[r2SCAN meta-GGA] CoNi5Cu4 [#123], (110)-oriented surface, 3.5 Å thick film: total magnetic moment per atom = 0.60 μB per atom